* ScIn2GaN4 (C2/m), +3% biaxial strain in the (010) plane: r2SCAN E(ε) − E(0) 24.74 meV atom⁻¹, average in-plane stress (tensile positive) 10.84 GPa
* α-quartz GeO2, +0.8% uniaxial strain along [1-100]: rigid-ion Morse (force field) E(ε) − E(0) 0.137 meV atom⁻¹, σ_uniaxial (tensile > 0) 0.278 GPa
* NaICl2 (C2/c), +2% biaxial strain in the (001) plane, other dimensions held: WC E(ε) − E(0) 1.405 meV atom⁻¹, average in-plane stress (tensile positive) 0.527 GPa
* Mg4SSe3 (Pm-3m), +1.6% uniaxial strain along [110]: PET-OMAD-S (machine-learned potential) E(ε) − E(0) 1.603 meV atom⁻¹, σ_uniaxial (tensile > 0) 1.651 GPa
* delafossite CuInO2, -1.5% uniaxial strain along [11-20]: AM05 E(ε) − E(0) 1.411 meV atom⁻¹, σ_uniaxial (tensile > 0) -2.009 GPa
* alpha-ZnP2, +1% biaxial strain in the (001) plane: PET-OMat-S (machine-learned potential) E(ε) − E(0) 1.626 meV atom⁻¹, average in-plane stress (tensile positive) 1.280 GPa
* ZnS (P3m1), -0.5% biaxial strain in the (10-10) plane: Stillinger-Weber (force field) E(ε) − E(0) 0.306 meV atom⁻¹, average in-plane stress (tensile positive) -0.510 GPa
* LiBiOSe (P4/nmm), -2.25% biaxial strain in the (001) plane, other dimensions held: AM05+SOC E(ε) − E(0) 11.04 meV atom⁻¹, average in-plane stress (tensile positive) -4.599 GPa
* Sb4S3SeTe2 (R3m), +3.6% shear strain between [11-20] and [1-100]: PET-MAD-S 1.6+D3(BJ) (machine-learned potential) E(ε) − E(0) 3.002 meV atom⁻¹, shear stress τ 0.953 GPa
* wurtzite ZnSe, -1% biaxial strain in the (11-20) plane: PBEsol E(ε) − E(0) 1.768 meV atom⁻¹, average in-plane stress (tensile positive) -1.159 GPa
* CsSnF2Br (Cm), -0.75% uniaxial strain along [010]: PBEsol+D3(BJ) E(ε) − E(0) 0.088 meV atom⁻¹, σ_uniaxial (tensile > 0) -0.221 GPa
* GaAl2N3 (I-4m2), +1.6% uniaxial strain along [100]: PET-OMat-S (machine-learned potential) E(ε) − E(0) 2.602 meV atom⁻¹, σ_uniaxial (tensile > 0) 4.734 GPa
* SiS (Cmc21), +3% biaxial strain in the (010) plane, other dimensions held: HSE06+D3(BJ) E(ε) − E(0) 17.03 meV atom⁻¹, average in-plane stress (tensile positive) 4.021 GPa
* BiCuSeO (P4/nmm), -1.5% biaxial strain in the (001) plane: PBEsol E(ε) − E(0) 3.541 meV atom⁻¹, average in-plane stress (tensile positive) -2.295 GPa
* 2H-ScCuO2 (P63/mmc), -3% uniaxial strain along [1-100], other dimensions held: LDA E(ε) − E(0) 8.303 meV atom⁻¹, σ_uniaxial (tensile > 0) -7.376 GPa
* ZrSSe (P21/m), +1.5% biaxial strain in the (100) plane, other dimensions held: rVV10 E(ε) − E(0) 4.767 meV atom⁻¹, average in-plane stress (tensile positive) 1.996 GPa